DFT results

Li4Ni3ScO8 [R-3m]; r²SCAN; V/N 9 Å^3/atom
Na2Pd3Si5 [Ibam]; r²SCAN; D<sub>calc</sub> 4.99 g/cm³; signed distance to the hull of all other phases (positive above) 64 meV per atom; cohesive energy of the solid 4.11 eV per atom; density of states at the Fermi energy 0.31 per eV per atom